Calculated properties

| crystal | system | functional | remark | result |
|---|---|---|---|---|
| bare Ru(0001) slab | reaction HfCl4 → HfCl3* + Cl* at a full inhibitor layer of p-toluidine (bound by toluidine → C7H8N* + ½ H2; 1.9 per nm²), 1.57 nm² cell, gas at 10 Pa | transition-state theory on r2SCAN+rVV10 | not checked against measurements; an unconfirmed saddle; the inhibitors move aside, over an unknown barrier; the top may be a constrained point on the way into the layer; with estimated vibrations | E$_{a}$(from adsorbed state, 250 °C) in the Arrhenius rate law 0.16 eV; lg(A/s⁻¹) for the forward reaction of the adsorbed reactant, T = 250 °C 13.1; log10 of the rate constant from the adsorbed state in s⁻¹ at 250 °C 11.5; log10 of the backward rate constant (s⁻¹) at 250 °C 9.9; log10 of the site-normalised forward rate (s⁻¹) at 250 °C, reverse step neglected 4.1 |
| wurtzite CoO(0001) with 5.7 bridging OH per nm² (a model of cobalt's native oxide) | reaction Ru(tmm)(CO)3 → C7H5O3Ru* + H* (by C-H scission, and then H2O leaves to the gas; Ru(tmm)(CO)3 = tricarbonyl(trimethylenemethane)ruthenium) at a full inhibitor layer of (dimethylamino)trimethylsilane (bound by SiMe3(NMe2) + H* → SiC3H9* + C2H7N; 2.8 per nm²), less one molecule per cell,, 1.40 nm² cell, gas at 10 Pa | transition-state theory on rev-vdW-DF2//r2SCAN+rVV10 | not checked against measurements; this method nearly closes the oxide's gap; with estimated vibrations | log10 of the site-normalised net rate (s⁻¹) at 150 °C, parallel reactions not considered -7.4; log10 of the site-normalised net rate (s⁻¹) at 250 °C, parallel reactions not considered -6.2; log10 of the site-normalised net rate (s⁻¹) at 350 °C, parallel reactions not considered -5.4 |
| model ruthenium native oxide, disordered RuO$_{2}$ on Ru(0001), OH density 3.8 per nm² | reaction [C6H6N]* + MoCl5 → Cl* + [C6H6N]MoCl4 at a full inhibitor layer of aniline (bound by aniline + OH* → C6H6N* + H2O; 3.8 per nm²), 1.57 nm² cell, gas at 10 Pa | transition-state theory on rev-vdW-DF2//r2SCAN+rVV10 | not checked against measurements; a structure isn't fully relaxed; from a constrained structure, not a true saddle; its electronic state is in doubt; one patch of a glass that a learned potential made; with estimated vibrations | log10 of the reactive uptake coefficient at 400 °C -9.0 |
| OH-passivated 4H-SiC(0001) (one Si–OH bond per topmost Si) | reaction O-H* + HfCp(NMe2)3 → O-Hf(C5H5)(NMe2)2* + HNMe2 (HfCp(NMe2)3 = (cyclopentadienyl)tris(dimethylamido)hafnium), 0.98 nm² cell | r2SCAN+rVV10 | on the hexagonally stacked one of this polytype's two terraces | lower bound on the magnitude of the imaginary vibrational frequency at the transition state 525 cm-1; zero-point correction to the TS energy referenced to the separated reactants -0.01 eV |
| bare W(110) slab | reaction Ta(NtBu)(NMe2)3 → C10H26N4Ta* + H* (by C-H scission; Ta(NtBu)(NMe2)3 = (tert-butylimido)tris(dimethylamido)tantalum) at a full inhibitor layer of aniline (bound by aniline → C6H6N* + ½ H2; 2.7 per nm²), less one molecule per cell,, 1.48 nm² cell, gas at 10 Pa | transition-state theory on optB88-vdW//r2SCAN+rVV10 | not checked against measurements; its electronic state is in doubt; with estimated vibrations | E$_{a}$(from adsorbed state, 250 °C) in the Arrhenius rate law 0.55 eV; log10 of the rate constant from the adsorbed state in s⁻¹ at 250 °C 3.8 |
| TiN(111), with a full layer of NH in the places of the next N | reaction N-H* + HfCp(NMe2)3 → N-Hf(NMe2)3* + CpH (HfCp(NMe2)3 = (cyclopentadienyl)tris(dimethylamido)hafnium), 0.93 nm² cell | optB88-vdW//r2SCAN+rVV10 | r2SCAN+rVV10 missed its lab check on barriers; crowded by its periodic images | energy barrier with respect to the adsorbed state 2.05 eV; transition-state energy relative to the separated reactants 0.94 eV |
| bare Cu(111) slab | reaction Ru(EtCp)2 → C14H17Ru* + H* (by C-H scission; Ru(EtCp)2 = bis(ethylcyclopentadienyl)ruthenium) at a full inhibitor layer of butylsilane (bound by SiH3(nBu) → SiC4H11* + ½ H2; 6.1 per nm²), less one molecule per cell,, 1.48 nm² cell, gas at 10 Pa | transition-state theory on optB88-vdW//r2SCAN+rVV10 | not checked against measurements; a product has no bond to the surface, and might desorb; an unconfirmed saddle; with estimated vibrations | log10 of the backward rate constant (s⁻¹) at 250 °C 4.4 |
| amorphous MoO3 with 4.1 OH per nm² (a model of molybdenum's native oxide) | reaction Ru(tmm)(CO)3 → Ru(tmm)(CO)2* + CO (Ru(tmm)(CO)3 = tricarbonyl(trimethylenemethane)ruthenium) at a full inhibitor layer of aniline (bound by aniline + OH* → C6H6N* + H2O; 2.7 per nm²), less one molecule per cell,, 1.46 nm² cell, gas at 10 Pa | transition-state theory on rev-vdW-DF2//r2SCAN+rVV10 | not checked against measurements; from a constrained structure, not a true saddle; one patch of a glass that a learned potential made; with estimated vibrations | E$_{a}$(from adsorbed state, 250 °C) in the Arrhenius rate law 1.97 eV; log10 of the rate constant from the adsorbed state in s⁻¹ at 250 °C -5.0; log10 of the reactive uptake coefficient at 250 °C -15.3 |